Calculated properties

Si(111) slab with H atoms on the remaining surface sites, band of the Si-Si stretch of SiH3 bonded to Si (mixed with the motion of the slab's own bonds; one mode per cell) at the reacting site after the step SiH4(g) → SiH3* + H* (at two neighbouring top atoms (bare Si and bare Si)), lateral cell size 1.2 nm²
functional: PBEsol
remark: not checked against measurements; the product may have lower forms
infrared band strength per cell for out-of-plane polarisation: 0.2 km/mol

bare α-quartz SiO2(0001), closed by siloxane bridges, band of the rock of CH3 bonded to N (mixed with the rock of CH3 bonded to C; rock of CH2 bonded to C and N; the lower in wavenumber of 2 such; 7 modes per cell) at the reacting site after the step Hf(NEtMe)4 → Hf(NEtMe)3* + NEtMe*, lateral cell size 1.4 nm²
functional: r2SCAN+rVV10
remark: not checked against measurements; the product may have lower forms
infrared band strength per cell for out-of-plane polarisation: 7.6 km/mol

(0001)-oriented β-Si₃N₄ with 6.0 NH₂ and 6.0 NH surface species per nm², band of the antisymmetric deformation of CH3 bonded to N (mixed with the antisymmetric deformation of CH3 bonded to C; scissor of CH2 bonded to C and N; 6 modes per cell) at the reacting site after the step N-H* + Hf(NEtMe)4 → N-Hf(NEtMe)3* + HNEtMe, lateral cell size 1.5 nm²
functional: PBEsol
remark: not checked against measurements; the product may have lower forms; rough, from few k-points
integrated IR absorption intensity per cell, summed over both in-plane polarisations: 43 km/mol

Si0.5Ge0.5(100), with OH on each dimer's Si and H on its Ge, on alternate sides of the row, band of the bend of GeH bonded to two Ge and Si (mixed with the bend of GeH bonded to Ge and two Si; 2 modes per cell), lateral cell size 1.2 nm²
functional: PBEsol
remark: not checked against measurements; one random arrangement of the alloy; rough, from few k-points
integrated IR absorption intensity per cell, summed over both in-plane polarisations: 1700 km/mol

hydroxyl-covered (0001) face of alpha-Al₂O₃ with 15.3 bridged OH groups/nm², band of the bend of CH bonded to two C (mixed with the C-C stretch of CH bonded to two C; bend of CH bonded to two C and Hf; the 3rd highest in wavenumber of 7 such; one mode per cell) at the reacting site after the step O-H* + Hf(MeCp)2Me(OMe) → O-Hf(MeCp)2(OMe)* + CH4, lateral cell size 1.4 nm²
functional: PBEsol
remark: not checked against measurements; the product may have lower forms; rough, from few k-points
integrated IR absorption intensity per cell, summed over both in-plane polarisations: 3.3 km/mol

bare AlN(10-10), band of the symmetric C-H stretch of CH3 bonded to Si (2 modes per cell) at the reacting site after the step SiMe3(NMe2) → SiMe3* + NMe2*, 0.9 nm² cell
functional: r2SCAN+rVV10
remark: not checked against measurements; the product may have lower forms
infrared band strength per cell for out-of-plane polarisation: 18 km/mol

2×1-reconstructed (001) face of Si₀.₂₅Ge₀.₇₅ otherwise covered with hydrogen, band of the symmetric Si-H stretch of SiH3 bonded to Si (2 modes per cell) at the reacting site after the step Si2H6(g) → SiH3* + SiH3* (at the two atoms of one dimer (bare Si and bare Si)), lateral cell size 2.5 nm²
functional: PBEsol
remark: not checked against measurements; the product may have lower forms
infrared band strength per cell for out-of-plane polarisation: 29 km/mol

(111) surface of germanium covered by hydrogen atoms, band of the bend of GeH bonded to three Ge (2 modes per cell) at the reacting site before the step AsH3(g) + H* → AsH2* + H2(g) (at a surface Ge atom), lateral cell size 1.2 nm²
functional: r2SCAN+rVV10
remark: not checked against measurements; this method's intensities are noisy on Si and Ge, and weak ones by twofold or more
infrared band strength per cell for out-of-plane polarisation: 0.3 km/mol

otherwise H-passivated (11-20) surface of 4H-SiC, band of the Si-H stretch of SiH bonded to three C (mixed with the Si-H stretch of SiH3 bonded to C; the lower in wavenumber of 2 such; 2 modes per cell) at the reacting site after the step SiH4(g) → SiH3* + H* (at two bonded surface atoms (bare Si and bare C)), lateral cell size 1.1 nm²
functional: PBEsol
remark: not checked against measurements; the product may have lower forms
infrared band strength per cell for out-of-plane polarisation: 6.4 km/mol